{"formula": "Cu", "sg": "Fm3̄m, #225", "case": "pair of substitutional tantalum (replacing copper) and interstitial hydrogen atoms, 108-site cell, d_pair = 1.91 Å, 3 host neighbors in common, CN(H–Cu) = 3", "xc": "r²SCAN", "minimum H-Cu distance [Å]": 1.64}